{"formula": "UPdSn", "sg": "P63/mmc", "xc": "r²SCAN", "negative of the reaction energy with ice [eV per molecule]": 2.87}
{"formula": "tetragonal U2TcN2", "sg": "I4/mmm", "xc": "r²SCAN", "remark": "the crystal is unstable", "negative of the reaction energy with ice [eV per molecule]": 3.12}
{"formula": "tetragonal CuUNS", "sg": "P4/nmm", "xc": "r²SCAN", "remark": "the crystal is unstable", "negative of the reaction energy with ice [eV per molecule]": 1.33}
{"formula": "orthorhombic U3Cu4Ge4", "sg": "Immm", "xc": "r²SCAN", "negative of the reaction energy with ice [eV per molecule]": 2.95}
{"formula": "orthorhombic UPtSi", "sg": "Cmcm", "xc": "r²SCAN", "remark": "the crystal is unstable", "negative of the reaction energy with ice [eV per molecule]": 2.91}
{"formula": "trigonal UCu2P2", "sg": "P-3m1", "xc": "r²SCAN", "negative of the reaction energy with ice [eV per molecule]": 0.83}